When PtGe2Te3 in Immm is calculated with r²SCAN, the formation energy is -0.05 eV per atom.
We ran r²SCAN on SrMgS2 in #123 and found that its formation energy is -1.86 eV per atom.